1. Co1 Ge2 Y1 [Cmcm], r²SCAN geometry, c < a < b setting: r2SCAN G/A (ballistic) across (111) 0.650 ×10¹⁵ S/m²
2. Bi2 Cu2 O4 Se2 Y1 [I4/mmm], r2SCAN-relaxed structure: LAK G/A (ballistic) across (001) 0.0210 ×10¹⁵ S/m², G/A (ballistic) across (100) 0.200 ×10¹⁵ S/m², G/A (ballistic) across (110) 0.185 ×10¹⁵ S/m², G/A (ballistic) across (101) 0.198 ×10¹⁵ S/m², G/A (ballistic) across (111) 0.184 ×10¹⁵ S/m²